Computed values

Calculations on Co2Ni2PdPt5Cu6 (space group P1, no. 1) with PET-OMat-S (machine-learned potential) yield a Hill-averaged shear modulus G_H of 61.68 GPa, a Hill-averaged Young's modulus of 166.0 GPa, a highest Gamma-point phonon wavenumber of the calculated cell of 262.7 1/cm, a ΔE_mix vs. P1 Co2Ni3Pt5Cu6 and P1 Co2Pd3Pt5Cu6 of 12.08 meV/atom, a ν (Hill average) of 0.345 and a longitudinal sound velocity v_l (polycrystalline) of 4.408 km/s. With PET-OMat-S (machine-learned potential), we obtain for Mg2Cd2S3Te (space group P3m1, no. 156) a Hill-averaged shear modulus G_H of 15.59 GPa, a Hill-averaged Young's modulus of 42.07 GPa, an elastic stiffness c11 of 66.75 GPa, an elastic stiffness c12 of 36.42 GPa, an elastic stiffness c13 of 35.16 GPa and an elastic stiffness c33 of 70.76 GPa. With MACE-MPA-0+D3(BJ) (machine-learned potential), we obtain for MgZnBiSbN4 (space group Pc, no. 7) (remark: doubtful: it relaxed to a cell whose proportions differ from the given one's by over 8%) a Hill-averaged shear modulus G_H of 35.58 GPa, a Hill-averaged Young's modulus of 97.37 GPa, a highest Gamma-point phonon wavenumber of the calculated cell of 598.4 1/cm, a ΔE_mix vs. Pmn21 Mg2BiSbN4 and Pmn21 Zn2BiSbN4 of 0.515 meV/atom, a ν (Hill average) of 0.368 and a longitudinal sound velocity v_l (polycrystalline) of 5.063 km/s. Calculations on Cu2BSe3 (space group Cmc21, no. 36) with PET-OMAD-S (machine-learned potential) yield a Hill-averaged shear modulus G_H of 24.32 GPa, a Hill-averaged Young's modulus of 66.66 GPa, a ν (Hill average) of 0.370, a longitudinal sound velocity v_l (polycrystalline) of 4.474 km/s, a S-wave velocity of the polycrystalline material of 2.030 km/s and a Debye temperature from elastic constants of 262.1 K. With PET-MAD-S 1.6 (machine-learned potential), we obtain for WRh5 (space group Amm2) a Hill-averaged shear modulus G_H of 113.1 GPa, a Hill-averaged Young's modulus of 295.8 GPa, a ν (Hill average) of 0.308, a longitudinal sound velocity v_l (polycrystalline) of 5.441 km/s, a S-wave velocity of the polycrystalline material of 2.867 km/s and a Debye temperature from elastic constants of 395.5 K. With EAM (force field), we obtain for Ta11W (space group Cmmm) a Hill-averaged shear modulus G_H of 72.89 GPa, a Hill-averaged Young's modulus of 195.1 GPa, a ν (Hill average) of 0.338, a longitudinal sound velocity v_l (polycrystalline) of 4.198 km/s, a S-wave velocity of the polycrystalline material of 2.076 km/s and a Debye temperature from elastic constants of 265.8 K. Calculations on AgCu2 (space group P3112, no. 151) with EAM (force field) yield a Hill-averaged shear modulus G_H of 37.68 GPa, a Hill-averaged Young's modulus of 103.6 GPa, an elastic stiffness c11 of 191.9 GPa, an elastic stiffness c12 of 112.2 GPa, an elastic stiffness c13 of 99.81 GPa and an elastic stiffness c33 of 235.4 GPa. With SevenNet-l3i5 (machine-learned potential), we obtain for Ag2Sn2SiGe3Te8 (space group C2/m) a Hill-averaged shear modulus G_H of 23.48 GPa, a Hill-averaged Young's modulus of 60.16 GPa, a highest Gamma-point phonon wavenumber of the calculated cell of 168.5 1/cm, a ΔE_mix vs. P2/m AgSnGe2Te4 and P2/m AgSnSi2Te4 of -2.432 meV/atom, a ν (Hill average) of 0.281 and a longitudinal sound velocity v_l (polycrystalline) of 3.455 km/s. Calculations on K2HfH2F4 (space group Amm2, no. 38) with r²SCAN yield a Hill-averaged shear modulus G_H of 32.29 GPa, a Hill-averaged Young's modulus of 81.70 GPa, a ν (Hill average) of 0.265, a longitudinal sound velocity v_l (polycrystalline) of 4.591 km/s, a S-wave velocity of the polycrystalline material of 2.596 km/s and a Debye temperature from elastic constants of 366.6 K. Calculations on Cd2SnGeP2As2 (space group C2) with MACE-MPA-0 (machine-learned potential) yield a Hill-averaged shear modulus G_H of 18.97 GPa, a Hill-averaged Young's modulus of 51.34 GPa, a highest Gamma-point phonon wavenumber of the calculated cell of 303.9 1/cm, a ΔE_mix vs. I212121 CdSnPAs and I212121 CdGePAs of -0.005 meV/atom, a ν (Hill average) of 0.353 and a longitudinal sound velocity v_l (polycrystalline) of 4.094 km/s. Calculations on YZn4Ga2 (space group Cmmm) with PET-MAD-S 1.6 (machine-learned potential) yield a Hill-averaged shear modulus G_H of 32.52 GPa, a Hill-averaged Young's modulus of 85.88 GPa, a ν (Hill average) of 0.321, a longitudinal sound velocity v_l (polycrystalline) of 4.223 km/s, a S-wave velocity of the polycrystalline material of 2.170 km/s and a Debye temperature from elastic constants of 282.3 K. Calculations on Sc16SeS (space group P-62m, no. 189) with PET-MAD-S 1.6 (machine-learned potential) yield a Hill-averaged shear modulus G_H of 43.08 GPa, a Hill-averaged Young's modulus of 104.5 GPa, an elastic stiffness c11 of 107.4 GPa, an elastic stiffness c12 of 35.34 GPa, an elastic stiffness c13 of 35.00 GPa and an elastic stiffness c33 of 120.1 GPa. Calculations on CsGaO2 (space group C2/m, no. 12) with HSE yield a Hill-averaged shear modulus G_H of 44.70 GPa, a Hill-averaged Young's modulus of 118.2 GPa, a ν (Hill average) of 0.323, a longitudinal sound velocity v_l (polycrystalline) of 5.062 km/s, a S-wave velocity of the polycrystalline material of 2.591 km/s and a Debye temperature from elastic constants of 353.3 K. With MACE-MPA-0 (machine-learned potential), we obtain for Ti6WCo5 (space group Immm) a Hill-averaged shear modulus G_H of 56.51 GPa, a Hill-averaged Young's modulus of 153.4 GPa, a ν (Hill average) of 0.357, a longitudinal sound velocity v_l (polycrystalline) of 5.734 km/s, a S-wave velocity of the polycrystalline material of 2.702 km/s and a Debye temperature from elastic constants of 378.5 K. With SevenNet-0 (machine-learned potential), we obtain for Ca5ZnO6 (space group C2/m, no. 12) a Hill-averaged shear modulus G_H of 56.60 GPa, a Hill-averaged Young's modulus of 144.2 GPa, a ν (Hill average) of 0.274, a longitudinal sound velocity v_l (polycrystalline) of 6.988 km/s, a S-wave velocity of the polycrystalline material of 3.900 km/s and a Debye temperature from elastic constants of 543.5 K. Calculations on LiAl2In3S4Se4 (space group P-4, no. 81) with PET-OMAD-S (machine-learned potential) yield a Hill-averaged shear modulus G_H of 16.96 GPa, a Hill-averaged Young's modulus of 42.85 GPa, a highest Gamma-point phonon wavenumber of the calculated cell of 445.6 1/cm, a ΔE_mix vs. P-42m LiIn5S4Se4 and P-42m LiAl5S4Se4 of -9.566 meV/atom, a ν (Hill average) of 0.263 and a longitudinal sound velocity v_l (polycrystalline) of 3.573 km/s. With Stillinger-Weber (force field), we obtain for Hg4Zn5CdS6Te4 (space group Cm, no. 8) a Hill-averaged shear modulus G_H of 25.70 GPa, a Hill-averaged Young's modulus of 68.93 GPa, a highest Gamma-point phonon wavenumber of the calculated cell of 422.1 1/cm, a ΔE_mix vs. R3m Hg2Cd3S3Te2 and R3m Hg2Zn3S3Te2 of 1.726 meV/atom, a ν (Hill average) of 0.341 and a longitudinal sound velocity v_l (polycrystalline) of 4.102 km/s. With EAM (force field), we obtain for W2Pt6CuAg3 (space group I4mm, no. 107) a Hill-averaged shear modulus G_H of 45.37 GPa, a Hill-averaged Young's modulus of 125.1 GPa, a highest Gamma-point phonon wavenumber of the calculated cell of 196.4 1/cm, a ΔE_mix vs. P4/mmm WPt3Cu2 and P4/mmm WPt3Ag2 of 10.55 meV/atom, a ν (Hill average) of 0.378 and a longitudinal sound velocity v_l (polycrystalline) of 3.660 km/s. With SevenNet-0 (machine-learned potential), we obtain for Y5TeSe5 (space group C2/m, no. 12) a Hill-averaged shear modulus G_H of 28.52 GPa, a Hill-averaged Young's modulus of 74.52 GPa, a ν (Hill average) of 0.307, a longitudinal sound velocity v_l (polycrystalline) of 4.351 km/s, a S-wave velocity of the polycrystalline material of 2.298 km/s and a Debye temperature from elastic constants of 254.8 K. Calculations on Sc8C2O (space group C2/m, no. 12) with SevenNet-0 (machine-learned potential) yield a Hill-averaged shear modulus G_H of 42.19 GPa, a Hill-averaged Young's modulus of 112.1 GPa, a ν (Hill average) of 0.329, a longitudinal sound velocity v_l (polycrystalline) of 7.012 km/s, a S-wave velocity of the polycrystalline material of 3.542 km/s and a Debye temperature from elastic constants of 451.6 K. With PET-MAD-S 1.6 (machine-learned potential), we obtain for TiPd2In (space group P63/mmc) a Hill-averaged shear modulus G_H of 41.28 GPa, a Hill-averaged Young's modulus of 112.1 GPa, an elastic stiffness c11 of 199.8 GPa, an elastic stiffness c12 of 121.6 GPa, an elastic stiffness c13 of 84.78 GPa and an elastic stiffness c33 of 206.3 GPa. Calculations on BaFeRhP2 (space group I-4m2) with SevenNet-0 (machine-learned potential) yield a Hill-averaged shear modulus G_H of 24.28 GPa, a Hill-averaged Young's modulus of 64.82 GPa, an elastic stiffness c11 of 116.6 GPa, an elastic stiffness c12 of 53.33 GPa, an elastic stiffness c13 of 45.06 GPa and an elastic stiffness c33 of 81.05 GPa. With SevenNet-0 (machine-learned potential), we obtain for Sr2SbBr (space group I41/amd, no. 141) a Hill-averaged shear modulus G_H of 14.31 GPa, a Hill-averaged Young's modulus of 38.60 GPa, an elastic stiffness c11 of 79.22 GPa, an elastic stiffness c12 of 27.50 GPa, an elastic stiffness c13 of 25.13 GPa and an elastic stiffness c33 of 70.23 GPa. With MACE-MPA-0 (machine-learned potential), we obtain for HfZr7Pt2Cu2 (space group Cm, no. 8) a Hill-averaged shear modulus G_H of 54.26 GPa, a Hill-averaged Young's modulus of 144.4 GPa, a highest Gamma-point phonon wavenumber of the calculated cell of 204.0 1/cm, a ΔE_mix vs. Cmmm Hf4PtCu and Cmmm Zr4PtCu of 1.274 meV/atom, a ν (Hill average) of 0.331 and a longitudinal sound velocity v_l (polycrystalline) of 4.784 km/s. Calculations on Y6C2PS3 (space group C2/m, no. 12) with MACE-MPA-0 (machine-learned potential) yield a Hill-averaged shear modulus G_H of 66.97 GPa, a Hill-averaged Young's modulus of 162.2 GPa, a ν (Hill average) of 0.211, a longitudinal sound velocity v_l (polycrystalline) of 6.223 km/s, a S-wave velocity of the polycrystalline material of 3.766 km/s and a Debye temperature from elastic constants of 456.1 K. With MACE-MPA-0 (machine-learned potential), we obtain for FeCoNi6 (space group Fm-3m) a Hill-averaged shear modulus G_H of 105.9 GPa, a Hill-averaged Young's modulus of 273.1 GPa, an elastic stiffness c11 of 311.8 GPa, an elastic stiffness c12 of 167.5 GPa, an elastic stiffness c44 of 137.0 GPa and a highest Gamma-point phonon wavenumber of the calculated cell of 288.4 1/cm. Calculations on InGaSe3 (space group P21/m) with rVV10 yield a Hill-averaged shear modulus G_H of 9.18 GPa, a Hill-averaged Young's modulus of 24.73 GPa and a ν (Hill average) of 0.347. With GGA-PBEsol, we obtain for TiMnRhGe (space group F-43m) a Hill-averaged shear modulus G_H of 108.4 GPa, a Hill-averaged Young's modulus of 280.6 GPa, an elastic stiffness c11 of 377.9 GPa, an elastic stiffness c12 of 152.4 GPa and an elastic stiffness c44 of 105.5 GPa. Calculations on Sc2ZrS (space group C2/m, no. 12) with MACE-MPA-0 (machine-learned potential) yield a Hill-averaged shear modulus G_H of 29.48 GPa, a Hill-averaged Young's modulus of 79.64 GPa, a ν (Hill average) of 0.351, a longitudinal sound velocity v_l (polycrystalline) of 5.616 km/s, a S-wave velocity of the polycrystalline material of 2.692 km/s and a Debye temperature from elastic constants of 322.8 K. Calculations on Ta3W3Al2 (space group R32, no. 155) with PET-OMAD-S (machine-learned potential) yield a Hill-averaged shear modulus G_H of 92.13 GPa, a Hill-averaged Young's modulus of 240.4 GPa, an elastic stiffness c11 of 322.5 GPa, an elastic stiffness c12 of 140.0 GPa, an elastic stiffness c13 of 154.4 GPa and an elastic stiffness c33 of 305.1 GPa. Calculations on HfTi7C4N4 (space group R3m, no. 160) with PET-OMat-S (machine-learned potential) yield a Hill-averaged shear modulus G_H of 165.6 GPa, a Hill-averaged Young's modulus of 407.4 GPa, an elastic stiffness c11 of 469.6 GPa, an elastic stiffness c12 of 141.2 GPa, an elastic stiffness c13 of 146.3 GPa and an elastic stiffness c33 of 458.7 GPa. With MACE-MPA-0 (machine-learned potential), we obtain for FeIr8 (space group I4/mmm, no. 139) a Hill-averaged shear modulus G_H of 211.6 GPa, a Hill-averaged Young's modulus of 536.4 GPa, an elastic stiffness c11 of 686.4 GPa, an elastic stiffness c12 of 196.5 GPa, an elastic stiffness c13 of 270.5 GPa and an elastic stiffness c33 of 610.8 GPa.